H/Si(111) (initially one H atop each surface Si) with 2.6 × 10¹⁴ cm⁻² of the H replaced by Cl, recoil ejection of SiCl from the surface, SiCl with 3 Si-Si bonds to the surface given 9.603 eV of translational energy straight out along the normal, its Si starting 2.08 Å under the highest atom, single run in a 1.15 nm² cell at 0 K
functional: r2SCAN molecular dynamics
gain in potential energy (at 9.69 fs): 0.90 eV
gain in potential energy (at 20.19 fs): 2.76 eV
gain in potential energy (at 33.98 fs): 4.83 eV
gain in potential energy (at 49.37 fs): 6.14 eV
gain in potential energy (at 69.17 fs): 7.21 eV
gain in potential energy (at 93.37 fs): 7.64 eV